Computed values

orthorhombic Pb4S3Se in Cmmm, P replacing S (site 3 of 3), 1 of 12 replaced by r2SCAN+SOC => calculated highest occupied to lowest unoccupied eigenvalue gap 0.000 eV
MgCd5Te6 in R3, V substituting for Cd (site 1 of 3), 1 in 10 by HSE06 hybrid DFT => calculated highest occupied to lowest unoccupied eigenvalue gap 1.122 eV, total magnetic moment per cell 3 μ_B, highest spin magnetic moment among all atomic sites 2.623 μ_B
tetragonal K2CaMgAs2 in P-4m2, Sn replacing As, 1 of 8 replaced by DD-r2SCANH => calculated highest occupied to lowest unoccupied eigenvalue gap 1.274 eV, total magnetic moment per cell 1 μ_B, highest spin magnetic moment among all atomic sites 0.388 μ_B
antifluorite Mg2Ge in Fm-3m, S substituting for Ge, 25% S by LDA (VWN) => calculated highest occupied to lowest unoccupied eigenvalue gap 0.000 eV
tetragonal EuMg2H6 in P4/mmm, Co replacing Mg, 1 of 8 replaced by HSE06 hybrid DFT => calculated highest occupied to lowest unoccupied eigenvalue gap 0.000 eV, total magnetic moment per cell 29 μ_B, highest spin magnetic moment among all atomic sites 6.683 μ_B
orthorhombic In4Ga4As3Sb5 in Pmm2 by HSE06 hybrid DFT => calculated highest occupied to lowest unoccupied eigenvalue gap 0.152 eV
monoclinic GaAl2AsSb2 in Cm, neutral Sb antisite on the Al site (next to 1 As and 3 Sb), 36-site supercell by ωB97X => calculated highest occupied to lowest unoccupied eigenvalue gap 4.012 eV
CdO in P3m1 by DFT-LDA => calculated highest occupied to lowest unoccupied eigenvalue gap 0.000 eV
B20 RuGe, Sn replacing Ge, doped with 6.25% tin by optB88-vdW => calculated highest occupied to lowest unoccupied eigenvalue gap 0.078 eV
trigonal Ba3MgFe2O9 in P-3m1, neutral missing Fe atom, 30-site supercell by GGA-PBEsol => calculated highest occupied to lowest unoccupied eigenvalue gap 0.000 eV
wolframite-type ScTaO4, Se replacing Sc, 1 of 4 replaced by HSE06 hybrid DFT => calculated highest occupied to lowest unoccupied eigenvalue gap 1.923 eV, total magnetic moment per cell 1 μ_B
monoclinic CdZnO2 in P2, Al replacing Zn (site 2 of 2), 1 of 6 replaced by revTPSS => calculated highest occupied to lowest unoccupied eigenvalue gap 0.000 eV